formula; space group; case; theory; remark; vacuum work function [eV]
MgOsO4; Cmmm, #65; (010) surface plane, 9.7 Å film; r2SCAN; -; 5.93
Sr4Ca3Zn2; C2/m, #12; (010) surface plane, 8.5 Å film; HSEsol; -; 2.70
AuSn2Sb; R3m, #160; (11-20) surface plane, 6.2 Å film; PBEsol+D3(BJ); -; 4.22
TiVCoAl; F-43m; (110) surface, 10.5 Å film; r2SCAN; -; 4.34
half-Heusler ZrRuSb; -; (110) surface plane, 19.9 Å film; TM; -; 3.94
Nb3W4; R-3m; (10-11) surface, 7.7 Å film; WC; -; 3.87
YBiO2I2; -; point defect Te(I) (next to 1 Bi, 4 I, 4 O and 4 Y) in a sheet, 1 in 8; HSE06; doubtful: the run may have ended in a false, metastable or unconverged electronic or spin state; 6.47
HfTiSi; P-62m; (10-10) surface, 18.0 Å film; HISS; -; 3.77
Heusler YAu2In; Fm-3m, #225; (110) surface plane, 4.9 Å film; PBEsol; -; 4.04
FeCo4Ni8; C2/m, #12; (100) surface plane, 11.6 Å film; HSE06; -; 4.31
W3MoC4; Imm2, #44; (100) surface plane, 5.8 Å film; r2SCAN; -; 4.60
Ti3SnC; P4/mbm, #127; (100) surface plane, 5.9 Å film; HSE06; -; 2.58
Zr6GeBi2; P-62m; (10-10) surface, 19.8 Å film; r2SCAN; -; 3.74
BaAg; Pnma, #62; (010) surface plane, 7.3 Å film; r2SCAN; -; 2.51
AlB2; P6/mmm, #191; (10-11) surface plane, 18.3 Å film; r2SCAN+D3(BJ)-ATM; doubtful; 4.32
Sc2AsSb; P4/mmm, #123; (110) surface plane, 14.0 Å film; WC; -; 4.45